Simulation summary

formula & space group & case & method & result \\
\hline
orthorhombic Cr$_{2}$B & - & - & DFT (LDA) & density of states within about 0.4 eV of the Fermi level 0.826 states/eV per atom \\
Pd2Ni2GeSi & P4mm & - & DFT-HSE06 & density of states within about 0.4 eV of the Fermi level 0.133 states/eV per atom \\
MnAu$_{5}$In & P4/mmm & Ga dopant on an In site (GaIn), 1-in-4 replacement & DFT-r2SCAN & density of states within about 0.4 eV of the Fermi level 0.368 states/eV per atom; spin polarisation near the Fermi level -17.29 %; net spin moment of the cell 18.79 μB; largest spin moment on one atom 4.488 μB \\
TiMo3Te8 & P-6m2 & neutral Mo vacancy (site 2 of 2), 36-atom cell & DFT-HSE06 & density of states within about 0.4 eV of the Fermi level 0.349 states/eV per atom \\
Hf5Ru4Zn & P4/mmm & neutral Zn vacancy, 40-atom cell & BEEF-vdW & density of states within about 0.4 eV of the Fermi level 0.366 states/eV per atom \\
Ta$_{3}$Nb$_{2}$TiC$_{6}$ & P1 & - & r2SCAN+D3(BJ)-ATM & density of states within about 0.4 eV of the Fermi level 0.317 states/eV per atom \\
La$_{3}$Zn$_{8}$In$_{3}$ & C2/m & Cd dopant on an In site (CdIn) (8-fold site), 1-in-6 replacement & DFT-r2SCAN & density of states within about 0.4 eV of the Fermi level 0.486 states/eV per atom \\
Sc$_{4}$InC$_{2}$S & P$\bar{6}$m2 & neutral interstitial N atom (N$_\text{i}$), cell size N$_{atoms}$ = 32 & vdW-DF-C09 & density of states within about 0.4 eV of the Fermi level 0.333 states/eV per atom \\